DFT results

crystal; symmetry; system; functional; remark; result
Fe₃Co₂; P3̄m1, trigonal; (0001) in-plane biaxial strain of -1.5%; BEEF-vdW; -; net magnetization 2.26 μB/atom
CsInCuSe₂; Cmme, orthorhombic; -; DFT (LDA); -; density of states within about 0.2 eV of the Fermi energy 0.640 states/eV per atom
U2PtC2; I4/mmm; -; DFT-r2SCAN; doubtful; K_0 156 GPa
Zr2Ti2C3; C2/m; +3% shear strain between [001] and [010]; PET-OMAD-S (machine-learned potential); -; "energy relative to the unstrained structure 5.137 meV per atom; σ_shear 4.110 GPa"
ordered Ga₀.₂In₀.₆Al₀.₂N; R3m, rhombohedral; -1.5% [112̄0] uniaxial strain; r2SCAN+D4; -; "energy relative to the unstrained structure 1.861 meV per atom; uniaxial stress σ (positive in tension) -2.958 GPa"
YPtSiGe; Cm; -; DFT-r2SCAN; -; cell volume per atom 18.8 Å³/atom
Sn₂PSe₂; R3̄m, rhombohedral; -; rev-vdW-DF2; -; cell volume per atom 24.6 Å³/atom
PbHf5C3Ge3; P3m1; -; PET-MAD-S 1.6 (machine-learned potential); -; enthalpy of formation -0.10 eV atom⁻¹
CuFe2CoNi; P4mm; -; DFT-HSE06; -; "density of states within about 0.2 eV of the Fermi energy 0.431 states/eV per atom; spin polarization around the Fermi energy -55.49 %; maximum site-projected spin moment 3.159 Bohr magnetons"
cubic CsSnCl₃; Pm3̄m, cubic; -; DFT-r2SCAN; -; "G_VRH 11.15 GPa; Young's modulus (Voigt–Reuss–Hill average) 29.26 GPa; c11 58.05 GPa; c12 9.95 GPa; c44 6.28 GPa"
MnFe₃Pd₃Ni; Pmm2, orthorhombic; (001) in-plane biaxial strain of +2.4%; DFT-PBEsol; doubtful: the average over energy may be far from the value at the Fermi level itself, and can even change the other way; density of states within about 0.2 eV of the Fermi energy 0.713 states/eV per atom
Cs3MoO3H3; R3; on the lattice of Cs3MoO3F3; HSEsol; -; theoretical minimum vertical band gap 3.919 eV
C₈H₆N₂O₂Te₄; P1̄, triclinic; -; rVV10; -; cell volume per atom 14.6 Å³/atom
LiScNbCoCu₂Al₃; Pm, monoclinic; -; DFT-PBEsol; -; theoretical energy band gap 0.00 eV
HfRhPb; Pnma, orthorhombic; -; DFT-r2SCAN; -; "density of states within about 0.4 eV of the Fermi energy 0.530 states/eV per atom; G_VRH 38.38 GPa; Young's modulus (Voigt–Reuss–Hill average) 102.8 GPa; VRH Poisson's ratio 0.340; v_L (polycrystal) 3.438 km/s; speed of sound (shear waves, polycrystal) 1.694 km/s"
C₂₀H₁₆Br₂; P1̄, triclinic; (001) in-plane biaxial strain of +1.6%; DSH; -; theoretical energy band gap 5.69 eV